DFT results

CH₃CH₂I* → CH₂CH₂I* + H* step on the (111) facet of Rh precovered with 1.3 hfac per nm², 1.57 nm² cell, hfac: hexafluoroacetylacetonate; r2SCAN+rVV10//rev-vdW-DF2 (remark: the same calculation in rev-vdW-DF2 missed its lab check on clean surfaces' barriers; an adsorbed state may be short-lived; the slab's lower magnetic state isn't used; further bonds break past the saddle); E_a of the reverse step, with the products adsorbed apart as the reference: 0.66 eV
surface reaction Si₂H₆* → SiH₃SiH₂* + H* over CoSi(100) (Co/Si termination) at an iPr-dad coverage of 0.6 per nm², 1.56 nm² cell, iPr-dad: 1,4-diisopropyl-1,4-diazabutadiene; rev-vdW-DF2 (remark: this method missed its lab check on clean surfaces' barriers); E_a of the reverse step, with the products adsorbed apart as the reference: 0.97 eV; E_TS relative to the gas-phase reactant: -2.14 eV
SiCl₄(ads) → SiCl₃(ads) + Cl(ads) on NiSi₂(111) (Si termination, Si precoverage 13.0 nm⁻²), slab area 1.15 × 10⁻¹⁴ cm² per cell; optB88-vdW//rev-vdW-DF2 (remark: the same calculation in rev-vdW-DF2 missed its lab check on clean surfaces' barriers; the surface itself rearranges; the saddle is mainly another motion than the bond's breaking); E_a of the reverse step, with the products adsorbed apart as the reference: 1.71 eV
the reaction HCl* → Cl* + H* on Si-terminated PtSi(011) (axes b < a < c) precovered with 6.3 Cl per nm², 1.58 nm² cell; rev-vdW-DF2 (remark: this method missed its lab check on clean surfaces' barriers; the layer rearranges into a higher form than its reference, and a lower one may exist; the surface itself rearranges); E_a of the reverse step, with the products adsorbed apart as the reference: 0.74 eV
the reaction CH2N* → HCN* + H* on Si-terminated Mo3Si(110) precovered with 17.7 Si per nm², 1.35 nm² cell; r2SCAN+rVV10//rev-vdW-DF2 (remark: the same calculation in rev-vdW-DF2 missed its lab check on clean surfaces' barriers; the surface itself rearranges; the layer rearranges into a lower form than its reference; the search may have missed a lower arrangement of the layer); E_a of the reverse step, with the products adsorbed apart as the reference: 0.98 eV
surface reaction CH₃OH(ads) → CH₃(ads) + OH(ads) on CO-covered Ru(10-15) (8.9 CO per nm²), slab area 1.35 × 10⁻¹⁴ cm² per cell; RPBE//rev-vdW-DF2 (remark: the layer rearranges into a higher form than its reference, and a lower one may exist; the search may have missed a lower arrangement of the layer); E_a of the reverse step, with the products adsorbed apart as the reference: 1.47 eV; E_TS relative to the gas-phase reactant: 1.89 eV; transition-state destabilization relative to the clean surface, both energies referenced to the gas (positive = less stable): 0.99 eV
scission of SiH₃CH₃* into CH₃* and SiH₃* on Si-terminated MoSi₂ (112) in its tetragonal form, precovered with 2.4 (CH₃)₃CN per nm², slab area 1.65 × 10⁻¹⁴ cm² per cell; RPBE//rev-vdW-DF2 (remark: a structure isn't fully relaxed; the barrier may be too low, as DFT didn't follow the whole path); E_a of the reverse step, with the products adsorbed apart as the reference: 1.87 eV; E_TS relative to the gas-phase reactant: 2.37 eV
elementary step Si₂H₆* → SiH₃SiH₂* + H* on δ-phase Ni₂Si(100) in the b < a < c axis setting (Ni termination) with Si pre-adsorbed at 13.4 per nm², slab area 1.05 × 10⁻¹⁴ cm² per cell; RPBE//rev-vdW-DF2 (remark: the surface itself rearranges); E_a of the reverse step, with the products adsorbed apart as the reference: 2.02 eV; E_TS relative to the gas-phase reactant: 0.87 eV
the reaction NH3* + Br* → NH2* + HBr* on Mo(321) precovered with 6.3 Br per nm², 1.11 nm² cell; rev-vdW-DF2 (remark: this method missed its lab check on clean surfaces' barriers); E_a of the reverse step, with the products adsorbed apart as the reference: 0.42 eV
SiHCl₃(ad) → SiHCl₂(ad) + Cl(ad) on RuSi(110) (CsCl prototype, Ru/Si-terminated) with Ru precoverage 16.5 nm⁻², slab area 0.97 × 10⁻¹⁴ cm² per cell; r2SCAN+rVV10//rev-vdW-DF2 (remark: the same calculation in rev-vdW-DF2 missed its lab check on clean surfaces' barriers; the surface itself rearranges; the program warned about an electronic state; an adsorbed state may be short-lived; the saddle is mainly another motion than the bond's breaking; further bonds break past the saddle); E_a of the reverse step, with the products adsorbed apart as the reference: 3.04 eV